DFT results

Nb(CH₃)₃Cl₂(ads) → Nb(CH₃)₂Cl₂(ads) + CH₃(ads) on NbSi₂(101̄2) (Si termination, Si precoverage 13.7 nm⁻²), lateral cell area: 1.53 nm²
functional: rev-vdW-DF2
remark: the layer has a lower arrangement that the search missed; the barrier may be too high, as the path starts above the reactants' lowest state
Nb-C bond length in the transition state (breaking bond): 2.36 Å
imaginary frequency of the transition state (magnitude, rigid slab): 67 cm⁻¹
q_ads(TS), net Bader charge: -0.42 e
ZPE difference between transition state and initial state: 0.03 eV